First-principles data

With r2SCAN with HSE06 band edges, we obtain for the Ce_Al defect in MgAl₂O₄ spinel (remark: not checked against measurements) a ZPL for capture of a valence-band hole (initial charge state 0) of 4.19 eV, a Franck-Condon shift dFC for capture of a hole by a center of charge 0 of 1.20 eV, a mean energy of the phonons coupled to hole capture by a centre of charge 0 of 77 meV, a lower-bound estimate of the Huang–Rhys parameter S for hole trapping in charge state 0 of 15.6, a classical barrier for nonradiative hole capture in charge state 0 of 1.85 eV and a photoluminescence linewidth at 300 K for recombination of a valence-band hole with the defect in charge state 0 of 0.76 eV. With DFT-HSE06, we obtain for Ir on Sn's site in Zn2SnO4 [P4122] a no-phonon line energy for electron trapping by the defect in charge state +1 of 1.78 eV, a reorganization energy for electron capture by the q = +1 defect of 0.75 eV, a mean phonon energy ħω for electron capture at q = +1 of 70 meV, a lower-bound Huang-Rhys factor for capture of an electron by the defect with charge +1 of 10.7, a classical electron capture barrier for charge state +1 of 0.36 eV and a vertical emission energy for radiative electron capture by the +1 state of 1.03 eV.